Computed values

Q: What does LDA give for 2H-SiC (space group P63mc) (started as wurtzite) (remark: doubtful: it includes the strain energy of another functional's geometry)?
A: The ΔE relative to P3m1 is 4.65 meV atom⁻¹.